compound & space group & theory & result \\
\hline
Bi$_2$CuZrS$_5$ & Cmc2$_1$ & r²SCAN+rVV10 & average Bader volume of Bi 23.5 Å^3; average Bader volume of Cu 12.7 Å^3; average Bader volume of Zr 12.6 Å^3; average Bader volume of S 24.4 Å^3 \\
rutile MgF2 & P42/mnm & r2SCAN & average Bader volume of Mg 4.5 Å^3; average Bader volume of F 14.0 Å^3 \\
NiPdCuSb & F-43m & r2SCAN & average Bader volume of Ni 12.3 Å^3; average Bader volume of Pd 16.0 Å^3; average Bader volume of Cu 11.7 Å^3; average Bader volume of Sb 17.8 Å^3 \\
Ni$_2$N (dinickel nitride) & P4/mmm & r2SCAN & average Bader volume of Ni 10.0 Å^3; average Bader volume of N 8.1 Å^3 \\
CsNa(SH)$_2$ & I4/m & r2SCAN & average Bader volume of Cs 38.5 Å^3; average Bader volume of Na 10.6 Å^3; average Bader volume of H 7.8 Å^3; average Bader volume of S 37.9 Å^3 \\
Ho4Te3S4 & C2/m & r²SCAN+rVV10 & average Bader volume of Ho 15.8 Å^3; average Bader volume of Te 40.6 Å^3; average Bader volume of S 27.7 Å^3 \\
Np2Ni2In & P4/mbm & r2SCAN & average Bader volume of Np 21.4 Å^3; average Bader volume of Ni 16.6 Å^3; average Bader volume of In 23.6 Å^3 \\
FrMnAlF$_6$ & Imma & r²SCAN+U & average Bader volume of Fr 39.7 Å^3; average Bader volume of Mn 9.9 Å^3; average Bader volume of Al 3.0 Å^3; average Bader volume of F 14.4 Å^3 \\
Li$_4$Yb(BO$_3$)$_2$ & Pnnm & r2SCAN & average Bader volume of Li 3.0 Å^3; average Bader volume of Yb 14.5 Å^3; average Bader volume of B 1.7 Å^3; average Bader volume of O 16.7 Å^3 \\
Ba$_2$Ir$_{12}$Si$_7$ & P-6 & r2SCAN & average Bader volume of Ba 20.0 Å^3; average Bader volume of Ir 18.8 Å^3; average Bader volume of Si 9.1 Å^3 \\
La$_3$Cu$_2$Al$_4$ & C2/m & r2SCAN & average Bader volume of La 24.7 Å^3; average Bader volume of Cu 23.9 Å^3; average Bader volume of Al 21.5 Å^3 \\
NdMg$_2$Cu$_9$ & P6$_3$/mmc & r2SCAN & average Bader volume of Nd 18.6 Å^3; average Bader volume of Mg 6.4 Å^3; average Bader volume of Cu 15.9 Å^3 \\
NaHgCl3 & Pnma & r²SCAN+rVV10 & average Bader volume of Na 9.4 Å^3; average Bader volume of Hg 22.0 Å^3; average Bader volume of Cl 31.8 Å^3 \\
TlCr$_3$Se$_5$ & C2/m & r2SCAN & average Bader volume of Tl 32.3 Å^3; average Bader volume of Cr 10.6 Å^3; average Bader volume of Se 27.4 Å^3 \\
ZrTi2Ni2Pd2As4 & Pm & r2SCAN & average Bader volume of Zr 13.3 Å^3; average Bader volume of Ti 10.5 Å^3; average Bader volume of Ni 12.5 Å^3; average Bader volume of Pd 18.1 Å^3; average Bader volume of As 20.5 Å^3 \\
CaGa2Ge & Pnma & r2SCAN & average Bader volume of Ca 14.9 Å^3; average Bader volume of Ga 22.7 Å^3; average Bader volume of Ge 24.6 Å^3 \\
Li$_2$NpSe$_3$ & Cmmm & r2SCAN & average Bader volume of Li 4.1 Å^3; average Bader volume of Np 20.2 Å^3; average Bader volume of Se 40.0 Å^3 \\
Mg4Pt2GaAl & P-6m2 & r2SCAN & average Bader volume of Mg 6.5 Å^3; average Bader volume of Pt 42.7 Å^3; average Bader volume of Ga 19.3 Å^3; average Bader volume of Al 10.9 Å^3 \\
VAu$_6$Zn & P4/mmm & r2SCAN & average Bader volume of V 11.0 Å^3; average Bader volume of Au 18.7 Å^3; average Bader volume of Zn 11.8 Å^3 \\
perovskite europium titanate & Pm-3m & r2SCAN & average Bader volume of Eu 16.6 Å^3; average Bader volume of Ti 6.7 Å^3; average Bader volume of O 12.0 Å^3 \\
Ba$_3$Cu$_4$Al$_4$ & I-43m & r2SCAN & average Bader volume of Ba 28.0 Å^3; average Bader volume of Cu 27.1 Å^3; average Bader volume of Al 16.3 Å^3 \\
LaPdIn6 & P4/mmm & r2SCAN & average Bader volume of La 27.2 Å^3; average Bader volume of Pd 22.0 Å^3; average Bader volume of In 25.4 Å^3 \\
YNiZnGa$_2$ & I-4m2 & r2SCAN & average Bader volume of Y 16.1 Å^3; average Bader volume of Ni 16.3 Å^3; average Bader volume of Zn 15.6 Å^3; average Bader volume of Ga 18.5 Å^3 \\
Y$_4$BiTe$_3$ & Cmmm & r²SCAN+rVV10 & average Bader volume of Y 17.3 Å^3; average Bader volume of Bi 43.2 Å^3; average Bader volume of Te 41.1 Å^3 \\
CaRh$_2$GaP & I4mm & r2SCAN & average Bader volume of Ca 13.1 Å^3; average Bader volume of Rh 18.8 Å^3; average Bader volume of Ga 16.1 Å^3; average Bader volume of P 17.6 Å^3 \\
Rh$_2$GaAl & P4/mmm & r2SCAN & average Bader volume of Rh 18.8 Å^3; average Bader volume of Ga 10.8 Å^3; average Bader volume of Al 5.0 Å^3 \\
TiCoCu & Cmcm & r2SCAN & average Bader volume of Ti 9.5 Å^3; average Bader volume of Co 14.8 Å^3; average Bader volume of Cu 13.4 Å^3 \\
ScCoB & Pnma & r2SCAN & average Bader volume of Sc 10.0 Å^3; average Bader volume of Co 13.8 Å^3; average Bader volume of B 12.0 Å^3 \\
ScMg$_2$Au$_3$ & P-3m1 & r2SCAN & average Bader volume of Sc 10.6 Å^3; average Bader volume of Mg 5.8 Å^3; average Bader volume of Au 28.8 Å^3 \\
Mg$_2$Pt$_2$In & Immm & r2SCAN & average Bader volume of Mg 6.1 Å^3; average Bader volume of Pt 29.8 Å^3; average Bader volume of In 20.3 Å^3 \\
ScRuIr$_2$B & P4/mmm & r2SCAN & average Bader volume of Sc 9.7 Å^3; average Bader volume of Ru 16.3 Å^3; average Bader volume of Ir 18.7 Å^3; average Bader volume of B 5.6 Å^3 \\
ZnNb$_2$Se$_4$ & C2/m & r2SCAN & average Bader volume of Zn 12.1 Å^3; average Bader volume of Nb 14.3 Å^3; average Bader volume of Se 25.2 Å^3 \\